Calculated properties

crystal, space group, case, functional, remark, result
"indium gallium oxide (amorphous, 2 In per 1 Ga)", -, "In atom (bonded to 6 O; 3.63 Å from the defect) at an O vacancy holding one H (charge -1; as H on metal; the missing O was bonded to 3 In and 1 Ga; nearest metals In at 1.7 Å, Ga at 2.2 Å, In at 2.2 Å, Ga at 2.5 Å and Ga at 3.5 Å)", LAK on r²SCAN geometries, "such values missed their lab check, which had only other elements; a learned potential made the glass; metals trap two of the electrons, and in HSE06 such forms are almost never as stable as charge +1; the sign means little, as η is near 1", ¹¹⁵In C_Q -75 MHz
amorphous In-Zn oxide (In:Zn = 1:1), -, "O atom (bonded to 2 In and 2 Zn; 3.30 Å from the defect) (the lower in coupling of 2 such) at interstitial H (charge -1; as a hydroxyl; nearest metals In at 2.3 Å, In at 2.7 Å, Zn at 2.8 Å, In at 2.8 Å and Zn at 3.0 Å)", HSE06 on r²SCAN geometries, "such values missed their lab check; a learned potential made the glass; it may ionize in a larger cell; metals trap two of the electrons, and in HSE06 such forms are almost never as stable as charge +1; includes a lasting rearrangement of the glass", ¹⁷O quadrupolar coupling constant C_Q -1.68 MHz
CH3C(CH)CH3 adsorbed on W(110), -, -, rev-vdW-DF2, -, "nearest surface W distance from adsorbate C 2.17 Å; nearest surface W distance from adsorbate H 2.02 Å; r(C–H) within the adsorbate 1.17 Å; r_max(C–C), adsorbate-internal bonds 1.52 Å"
amorphous InGaZnO_x (In/Ga/Zn molar ratio 4/1/1), -, nearest metal to an H on metal at interstitial H (charge -1), LAK on r²SCAN geometries, "such values missed their lab check, which had only other elements; a learned potential made the glass; some sites aren't minima in HSE06; some sites include a lasting rearrangement of the glass; most sites probably have a lower form", "unsigned ¹¹⁵In QCC (C_Q), avg. of 11 In sites 258 MHz; min abs(C_Q) for ¹¹⁵In over 11 sites where that atom is In 166 MHz; magnitude of the ¹¹⁵In NQCC C_Q, highest of 11 In-occupied sites 376 MHz; ¹¹⁵In NQCC (C_Q) magnitude scatter (1σ, N = 11 In sites) 64 MHz; size of the quadrupole coupling C_Q of ¹¹⁵In (mean over the 5 sites where it's bonded to 4 O and 1 H) 235 MHz; size of the quadrupole coupling C_Q of ¹¹⁵In (mean over the 6 sites where it's bonded to 5 O and 1 H) 277 MHz"
α-cristobalite SiO2(101) with 4.9 single silanols per nm², -, "band of the Si-O stretch of O bonded to Hf and Si (mixed with the Hf-O stretch of O bonded to Hf and Si; one mode per cell) at the reacting site before the step Hf-O-H* + ZrCl4 → Hf-O-ZrCl3* + HCl (earlier: HfCl4 binds at O-H and loses Cl as HCl, then H2O replaces the grafted group's Cl with OH, releasing HCl (three times)), 1.6 nm² cell", rev-vdW-DF2, such values missed their lab check in r2SCAN+rVV10, vibrational frequency in the harmonic approximation 1021 cm⁻¹
amorphous InGaZnO_x (In/Ga/Zn molar ratio 3/1/2), -, "Ga atom (bonded to 5 O; to 4 O without the defect; 3.42 Å from the defect) at an O vacancy (charge 0; the missing O was bonded to 2 In, 1 Ga and 1 Zn; nearest metals In at 1.5 Å, In at 1.7 Å, Ga at 2.3 Å, Zn at 2.9 Å and Ga at 3.4 Å)", DFT (r2SCAN), not checked against measurements; a learned potential made the glass; includes a lasting rearrangement of the glass; with the core hole its sign may differ, "initial-state ΔBE(Ga 1s) vs. the Ga mean in the defect-free film 0.06 eV; ΔEB(Ga 1s, initial state) with respect to the same site in the defect-free cell -0.30 eV"
Mo(CH2CHCH2)* + O* → Mo(CH2CHCH)* + OH* on Mo(110), -, -, rev-vdW-DF2, this method puts whole depositions too far uphill, energy of reaction with all species adsorbed separately 0.88 eV
InGaZnO4 with an amorphous structure, -, "O atom (bonded to 2 Ga and 2 Zn; 3.00 Å from the defect) at an O vacancy holding one H (charge +1; as H on metal; the missing O was bonded to 1 In and 3 Ga; nearest metals Ga at 2.0 Å, Ga at 2.3 Å, Ga at 2.4 Å, In at 2.5 Å and Ga at 3.7 Å)", DFT (r2SCAN), such values missed their lab check; a learned potential made the glass, ¹⁷O quadrupolar coupling constant C_Q -4.47 MHz; quadrupolar asymmetry 0.47
aqueous equilibrium [Au(H2O)2]⁺ + SO3²⁻ ⇌ [Au(SO3)(H2O)]⁻ + H2O, -, "ligand, in any protonation state: sulfite", LC-ωPBE-D3(BJ)/SMD//B3LYP-D4 with no outer waters, the same calculation in ωB97M-V/SMD missed its lab check; the method's mean absolute error on like measurements is 8.8 log units, lg K for complex formation at 25 °C 29.8
aqueous [MoO3(C2H4NO2)]⁻, -, "distorted trigonal bipyramidal, singlet, ligand bound by 1 O on N and 1 carbonyl O, protonated at amide N; ligand, in any protonation state: acetohydroxamate", ωB97M-V/SMD//B3LYP-D4 with no outer waters, -, Wiberg bond order from Mo to the ligand's O on N 0.48; Wiberg bond order from Mo to the ligand's carbonyl O 0.26; WBI_min(Mo–O_oxo) 1.49; largest Mo=O Wiberg bond index 1.51
"zinc- and vanadium-codoped wurtzite AlN, with 8.33% and 4.17% of cation sites occupied, respectively", -, "zero stress, one Al42Zn4V2N48 SQS supercell, coherent switching path through the planar layered-hexagonal structure", HSE06 on r²SCAN+rVV10 geometries, not checked against measurements, barrier height for polarization switching 216.2 meV per formula unit
gas-phase dissociation Cu(hfac)(vtms)⁻ → Cu(hfac)⁻ + SiMe3(vinyl), -, "hfac: hexafluoroacetylacetonato, vtms: vinyltrimethylsilane", ωB97M-V//ωB97X-D3(BJ), not checked against measurements, dissociation energy at 0 K 1.61 eV
bare TiN(100), -, "MoOCl4 adsorbed on a full inhibitor layer of aniline (bound by aniline → C6H6N* + ½ H2; 4.5 per nm²), less one molecule per cell,, 1.78 nm² cell", transition-state theory on rev-vdW-DF2//r²SCAN+rVV10, not checked against measurements; with estimated vibrations, Arrhenius Ea for molecular desorption at 400 °C 3.50 eV; log10 of the rate coefficient for molecular desorption in s⁻¹ at 250 °C -14.8; log10 of the rate coefficient for molecular desorption in s⁻¹ at 400 °C -7.3; log10 of the rate coefficient for molecular desorption in s⁻¹ at 550 °C -2.5
gas-phase reaction GaH3(NH2Me) → GaH3 + MeNH2, -, -, CCSD(T)//PBE0-D3(BJ), -, BDE_298 100.3 kJ/mol
the reaction cyclo[C(CHCH2)CHCHCHCHCH]* → cyclo[C(CHCH)CHCHCHCHCH]* + H* on Ru(10-11), -, -, harmonic transition-state theory on RPBE//rev-vdW-DF2, -, "log10(kf/s⁻¹) at 200 °C 9.3; log10(kf/s⁻¹) at 300 °C 10.0; log10(kf/s⁻¹) at 400 °C 10.5; log10 of the site-normalized backward rate constant in s⁻¹ at unit coverages, 300 °C 7.5; log10 of the reactive sticking coefficient at 300 °C 0.0"
orthorhombic Ga3Ni5, "Cmmm, no. 65", a < b setting, r²SCAN + Boltzmann transport, this method missed its lab check, a-axis phonon-limited resistivity at 673 K 28.1 μΩ cm; electron-phonon resistivity at 673 K along [010] 40.2 μΩ cm; electron-phonon resistivity at 673 K along [001] 31.2 μΩ cm; direction-averaged phonon-limited resistivity at 673 K 32.4 μΩ cm
tetragonal In3Cs2, "I4/mmm, no. 139", DFT-r2SCAN optimised crystal structure, r²SCAN + Boltzmann transport with a constant relaxation time, "this method missed its lab check on Hall coefficients for a constant mean free path; its Fermi surface is small, so slight doping could change this greatly; it has a gap, or nearly one, in some functional, so may be no metal; the mean Hall coefficient's sign depends on the scattering that is assumed; may not be converged; so anisotropic that a polycrystal's value can lie far from the mean", "low-field ordinary Hall constant at 295 K for a field applied along the a direction (positive if hole-like) 133 ×10⁻¹⁰ m³/C; ordinary Hall coefficient R0 in the low-field limit (T = 295 K, H ∥ c, negative for electrons) -2340 ×10⁻¹⁰ m³/C; direction-averaged initial slope dρ_H/dB of the ordinary Hall resistivity at 295 K (negative if electron-like) -690 ×10⁻¹⁰ m³/C"
the gas-phase dissociative electron attachment e⁻ + NbCl5(PH3) → NbCl4(PH3) + Cl⁻, -, -, r²SCAN-D4//ωB97X-D3(BJ), not checked against measurements, thermochemical reaction threshold ΔE(0 K) -0.45 eV
β-Si3N4(0001) with 6.0 × 10^14 cm⁻² NH2 and 6.0 × 10^14 cm⁻² NH, -, "etch step (*N)2(*NH)SiF + HF(g) + HF(g) → (*N)(*NH)SiF2 + *NH + HF(g) (HF breaking the Si-N back bond (to *N), with a second HF as the proton's relay), surface unit cell of 1.50 nm²", r²SCAN+rVV10, the saddle covers only part of the step, QTAIM charge of the reacting Si atom in the transition state 3.27 e; QTAIM charge of the reacting N atom in the transition state -1.94 e
amorphous In2O3, -, "O atom (bonded to 4 In; 3.29 Å from the defect) at an O vacancy holding one H (charge +1; as H on metal; the missing O was bonded to 3 In; nearest metals In at 2.1 Å, In at 2.3 Å, In at 3.1 Å, In at 3.7 Å and In at 3.9 Å)", HSE06 on r²SCAN geometries, such values missed their lab check; a learned potential made the glass; includes a lasting rearrangement of the glass, ¹⁷O quadrupolar coupling constant C_Q -2.61 MHz
ZrO2, P42/nmc, "interstitial Pd, with the pure elements as reservoirs", hybrid DFT (HSE06), a lower state may be missing; a hybrid suits this metal reservoir poorly; not checked against measurements, formation energy (EF = Eg/2) 4.43 eV; ground-state defect charge for EF − EV = Eg/2 2 e; formation energy at the VBM for charge state +4 -5.41 eV; formation energy at the VBM for charge state +2 -1.30 eV; formation energy at the VBM for charge state +1 1.71 eV; formation energy at the VBM for charge state 0 5.00 eV
zinc-blende SiGe, -, "Si vacancy (VSi), an ordered alloy, charge +1, spin 1/2, about C3v symmetry, nucleus: Si with 4 Ge at 2.40 to 2.43 Å, 5.95 Å from the atom with the most spin, mean of 3 alike", PBEsol on HSE06 geometries, sensitive to the k-mesh; the isotropic part lacks core polarization, ²⁹Si isotropic hyperfine coupling constant -8.41 MHz; ²⁹Si anisotropic hyperfine parameter b (with A∥ = a + 2b) -3.17 MHz
MgO, Fm-3m, "C on O's site, charge +2, spin 1, about C2v symmetry, nucleus: C with 1 O at 1.39 Å and 4 Mg at 2.10 to 2.30 Å, part of the defect and with the most spin", r²SCAN on HSE06 geometries, this charge is never the stable one; in a test radical the isotropic part was over 25% off the all-electron value, isotropic HFCC for ¹³C 105 MHz; ¹³C anisotropic hyperfine parameter b (A∥ = a + 2b) -37.9 MHz
"indium gallium oxide (amorphous, 1 In per 1 Ga)", -, "In atom (with a share of the trapped electrons; neighbours O at 2.10, 2.17, 2.40 and 2.64 Å; nearest metal In at 3.02 Å; 4.35 Å from the defect) at interstitial H (charge -1; as a hydroxyl; nearest metals Ga at 2.4 Å, Ga at 2.4 Å, Ga at 2.6 Å, In at 2.9 Å and In at 3.1 Å)", LAK ΔSCF on r²SCAN geometries, "not checked against measurements; a learned potential made the glass; it may ionize in a larger cell; metals trap two of the electrons, and in HSE06 such forms are almost never as stable as charge +1; includes a lasting rearrangement of the glass; without the cell's charged background, about 0.2 eV higher per unit of positive charge", XPS chemical shift ΔEb of the In 3d level relative to its mean in the defect-free film -0.56 eV